{"formula": "Ba2TiSnO6", "sg": "Fm-3m", "xc": "DFT (PBE)", "calculated Eg [eV]": 2.7}
{"formula": "CaPbF4", "sg": "R-3m", "case": "neutral fluorine vacancy (VF) (next to 1 Ca, 6 F and 3 Pb), -1% biaxial strain in the (0001) plane (cubic {111}), 24-atom supercell, referenced to the pure elements", "xc": "SevenNet-l3i5 (machine-learned potential)", "E_f [eV]": 4.8}
{"formula": "MgPbF4", "sg": "P4/mmm", "xc": "DFT-LDA", "harmonic mean of the directional hole effective masses [m_e]": 1.820}
{"formula": "hexagonal La2O3", "sg": "P-3m1", "case": "neutral La vacancy, under +1.5% of biaxial strain in the (0001) plane, 30-atom cell", "xc": "DFT (PBEsol)", "total spin moment per cell [Bohr magnetons]": 3, "largest local magnetic moment (spin contribution) [Bohr magnetons]": 0.304}
{"formula": "Li16Nb2N8O", "sg": "R-3", "case": "neutral Li vacancy (next to 5 Li and 4 N), 27-atom cell", "xc": "DFT (PBE)", "mean outward NN displacement Δr around the defect [Å]": -0.070, "largest host-atom relaxation distance [Å]": 0.297}
{"formula": "ZnAl2Se4", "sg": "I-4", "xc": "DFT (PBE)", "CBM effective mass [m_e]": 0.18}
{"formula": "hcp Ti", "case": "scandium on a lattice site (ScTi), on 1 of 36 sublattice sites", "xc": "r2SCAN meta-GGA", "electronic DOS in a window of about ±0.4 eV centered on the Fermi energy [states/eV per atom]": 1.121}
{"formula": "(10-10)-oriented Na2MgSn surface", "sg": "P63/mmc", "case": "4.3 Å slab", "xc": "DFT (PBE)", "ionisation energy [eV]": 2.3}
{"formula": "cotunnite (PbCl2)", "case": "(100) surface, 15.1 Å slab", "xc": "LAK", "ionisation energy [eV]": 6.0}
{"formula": "LiAuI4", "sg": "P21/c", "case": "neutral iodine vacancy (VI) (2-fold site), 24-atom supercell, referenced to the pure elements", "xc": "MACE-MPA-0+D3(BJ) (machine-learned potential)", "E_f [eV]": 1.2}
{"formula": "CaMnCoP2", "sg": "I-4m2", "case": "(100) surface, 3.8 Å film", "xc": "DFT (PBEsol)", "remark": "doubtful", "nearest-neighbor distance averaged over all atoms [Å]": 2.298, "separation of the film's two opposite outermost atomic planes [Å]": 2.291, "shortest interatomic contact [Å]": 2.157}
{"formula": "Cd10Hg2SeSTe10", "sg": "P1", "xc": "optB88-vdW", "remark": "doubtful: it includes the strain energy of another functional's geometry", "E_form [eV per atom]": -0.4}